Calculated properties

orthorhombic Nb3V2Cr (Cmmm, orthorhombic), (001) in-plane biaxial strain of +2.4%
functional: HSE06
calculated energy band gap: 0.00 eV

trigonal KNaAsH (P3m1, trigonal)
functional: PBEsol
calculated energy band gap: 0.72 eV

α-magnesium hydride (P42/mnm, tetragonal), pressurized to 1.5 GPa
functional: PBEsol
Voigt–Reuss–Hill shear modulus: 31.71 GPa
Young's modulus (Voigt–Reuss–Hill average): 80.35 GPa
elastic constant C11: 70.92 GPa
elastic constant C12: 50.62 GPa
elastic constant C13: 36.19 GPa

BaWSe4 (I41/amd), -2% biaxial strain in the (001) plane
functional: r2SCAN
E_strain: 4.058 meV atom⁻¹
average in-plane stress (tensile positive): -0.947 GPa